First-principles data

[LC-ωPBE-D3(BJ)/SMD//B3LYP-D4] aqueous cleavage of the Si-O bond of Si(C3H7)(OH)2-OSiH3 (a cluster model of a low-k film or a silane's monolayer) by F⁻, 1 M etchant, 3 more waters treated explicitly, associative channel (remark: this method missed its lab check): Gibbs energy barrier at 25 °C (largest rise from the reactants or any minimum reached first) = 77.0 kJ/mol, log10 of the Eyring rate per bond in s⁻¹ (25 °C, 1 mol/L of etchant) = -0.7
[r²SCAN+rVV10] clean Cu(111), reaction BuPO3H2 → C4H10O3P* + H* (by C-H scission; BuPO3H2 = butylphosphonic acid), supercell area of 1.48 nm²: Bader charge of the reacting Cu atom at the transition state = 0.16 e, Bader charge of the reacting C atom at the transition state = -0.90 e, Bader charge of the reacting H atom at the transition state = -0.10 e
[HISS] dangling bond on an N atom bonded to two Si and one Ga, near Si3N4/polar-GaN interfaces, 1.1 Å into the amorphous Si3N4 from interface 1, the Ga face, (0001), of GaN against Si3N4, total charge 0, reaction: N• + H2 → N-H + H (remark: one path at one site in one model; the released atom ends up bonded, not free; an end point may not be fully relaxed; the path dips below its end; the products have a lower arrangement; not checked against measurements): energy of the final state relative to the neutral dangling bond alone and H2 in the gas = 0.78 eV
[LAK + Boltzmann transport with a constant mean free path] tetragonal Li2CuSn2 (I4_1/amd), r2SCAN-optimized geometry (remark: not checked against measurements): transverse orbital magnetoresistance Δρ/ρ (averaged over three axes, with field times mean free path at 100 T nm) = 2.4 %, transverse orbital magnetoresistance Δρ/ρ (averaged over three axes, with field times mean free path at 1000 T nm) = 49 %, longitudinal orbital magnetoresistance Δρ/ρ (averaged over three axes, with field times mean free path at 100 T nm) = 1.1 %, longitudinal orbital magnetoresistance Δρ/ρ (averaged over three axes, with field times mean free path at 1000 T nm) = 19 %
[ωB97M-V//PBE0-D3(BJ)] the gas-phase reaction TiI3 → TiI2 + I (remark: unsure, as CCSD(T) disagrees): bond dissociation enthalpy at 298 K = 249.5 kJ/mol, Gibbs energy of reaction at 298 K and 1 bar = 211 kJ/mol, Gibbs energy of reaction at 500 K and 1 bar = 184 kJ/mol, Gibbs energy of reaction at 700 K and 1 bar = 156 kJ/mol
[LAK with a full core hole on r²SCAN geometries] amorphous In-Ga oxide (In:Ga = 3:1), O atom (neighbours Ga at 1.86 Å (which has 4 O), In at 2.13 Å (5 O), In at 2.21 Å (5 O); 2.43 Å from the defect) at an O vacancy (charge +2; the missing O was bonded to 3 In and 1 Ga; nearest metals In at 2.2 Å, Ga at 2.3 Å, In at 2.3 Å, In at 2.8 Å and Ga at 3.1 Å), 1 eV broadening, energy scale calibrated to ZnO's measured peak (remark: such values missed their lab check; a learned potential made the glass): onset of the O K-edge absorption (where the cross-section reaches 0.25 Mb) = 531.66 eV, centroid of the O K-edge absorption (over 528 to 548 eV) = 538.27 eV, peak energy of the O K-edge absorption (1st of 2 peaks) = 533.7 eV, peak energy of the O K-edge absorption (2nd of 2 peaks) = 538.7 eV
[r²SCAN] amorphous In-Ga-O with In:Ga = 1:1, O atom (bonded to 3 In and 1 Ga; 3.19 Å from the defect) at interstitial H (charge -1; as a hydroxyl; nearest metals Ga at 2.4 Å, In at 2.6 Å, In at 2.7 Å, Ga at 2.8 Å and Ga at 2.9 Å) (remark: not checked against measurements; a learned potential made the glass; the structure isn't a minimum in HSE06; metals trap two of the electrons, and in HSE06 such forms are almost never as stable as charge +1; includes a lasting rearrangement of the glass; without the cell's charged background, about 0.2 eV higher per unit of positive charge; with the core hole its sign may differ): initial-state O 1s binding-energy shift (relative to its element's mean in the defect-free film) = 0.19 eV, initial-state O 1s binding-energy shift (relative to the same atom without the defect) = 0.06 eV
[GGA-PBEsol] 4-formula-unit SrTiO3 perovskite supercell with 1 Ba substituted for Sr, (001) film clamped to the lattice of LaNiO3, space group Cmm2, pseudocubic axes a ≤ b (remark: not checked against measurements; for one orientation of the dopants; the cell is polar, so this may be a frozen ferroelectric's response; omits the quantum motion that keeps real SrTiO3 non-polar; includes local shifts around the defects): ionic polarization from formal charges = 27.8 μC/cm²
[scalar-relativistic MP2] free pair of neutral krypton and lutetium atoms, ΔE = E_pair − ΣE_atom, lowest electronic state identified (remark: not checked against measurements): interaction energy (2 Å apart) = 5.179 eV, interaction energy (2.2 Å apart) = 2.635 eV, interaction energy (2.4 Å apart) = 1.450 eV, interaction energy (2.6 Å apart) = 0.882 eV, interaction energy (2.8 Å apart) = 0.460 eV, interaction energy (3.75 Å apart) = 0.033 eV
[ωB97X-D3(BJ)] gaseous InBr3(NCMe)⁻, doublet, in loosely held pieces, anion of: (acetonitrile)tribromoindium: shortest In-Br distance = 2.566 Å, In-N distance = 6.647 Å
[r²SCAN+rVV10] 4H-SiC(000-1), otherwise H-terminated, reaction C2H2(g) → C2H2* (addition to dangling bonds; one C atom bonds to each site) at two neighbouring top atoms (bare C and bare C), surface supercell of 0.98 nm² (remark: this method missed its lab check on barriers; a spin crossing wasn't calculated; its electronic state is in doubt): activation barrier (from the adsorbed state) = 0.13 eV, transition-state energy (relative to the separated reactants) = -0.10 eV, reverse barrier = 4.29 eV
[r²SCAN-D4/SMD//B3LYP-D4] the aqueous cleavage of the Al-O bond of Al(OH)2(H2O)-OAl(OH)2(H2O) (a cluster model of Al2O3) by oxalic acid, 3 further explicit waters, etchant at 1 mol/L, a path on which the metal first binds the new group (remark: this method missed its lab check; includes the metal's uptake of water; the metal may hold too few waters; forms with a further bridge, which can be much lower, were left out): Gibbs energy of the reactant complex relative to the separated reactants (25 °C) = -18.2 kJ/mol, Gibbs energy of the first transition state relative to the separated reactants (Al-O forms and 2 H transfers, 25 °C) = -11.1 kJ/mol, Gibbs energy of the first intermediate relative to the separated reactants (with the bond whole and a new group other than water on the metal, 25 °C) = -50.5 kJ/mol, Gibbs energy of the second intermediate relative to the separated reactants (with the bond whole and a new group other than water on the metal, 25 °C) = -111.3 kJ/mol, Gibbs energy of the third transition state relative to the separated reactants (Al-O breaks, 25 °C) = -38.8 kJ/mol, Gibbs energy of the product complex relative to the separated reactants (25 °C) = -74.1 kJ/mol
[rev-vdW-DF2] surface reaction CH3CCH_ads → CH3C_ads + CH_ads on C54 TiSi2(111), Si termination (remark: this method missed its lab check): activation barrier from the adsorbed reactant = 1.27 eV, energy of the transition state relative to the gas-phase reactant = -1.09 eV
[r²SCAN+rVV10] vacancy of oxygen at the 180-degree domain wall on (010) in polar orthorhombic (Pca21) HfO2, opposite tetragonal distortion in the two domains, polar layers in registry, Pbca at the wall, q = +2, defect at (0.25, 0.25, 0.25) in the paraelectric parent cell, 4-fold O site, areal defect density 1/(53 Å²) (remark: not checked against measurements; uncorrected for its images' field, which can attract the wall): binding energy to the wall (positive if they attract) = -0.004 eV, size of its energy difference between the two domains = 0.000 eV
[rev-vdW-DF2//r²SCAN+rVV10] non-crystalline SiO2 with 4.1 surface OH groups per square nanometer, reaction O-H* + Mo(cht)(CO)3 → O-Mo(CO)3(cht·H)* (Mo(cht)(CO)3 = tricarbonyl(cycloheptatriene)molybdenum) at a full inhibitor layer of butylphosphonic acid (bound by BuPO3H2 + OH* → PC4H10O3* + H2O; 3.4 per nm²), supercell area of 1.45 nm² (remark: not checked against measurements; an unconfirmed saddle; one patch of a glass that a learned potential made; the slab has a lower form): transition-state energy (relative to the separated reactants) = 2.32 eV, activation barrier (from the adsorbed state) = 3.00 eV, shift of the transition-state energy by the inhibitor (inhibited less uninhibited surface, each at its best site) = 2.27 eV
[r²SCAN with HSE06 band edges + a polaron self-interaction correction] alpha-alumina, Ba dopant on an Al site (Ba_Al), under the most favourable growth conditions for the dopant, Δμ_Ba = -5.92 eV and Δμ_Al = -6.62 eV relative to the elemental phases (remark: not converged with the cell's size; not checked against measurements): formation energy with Fermi level at valence band top (charge 0) = 8.41 eV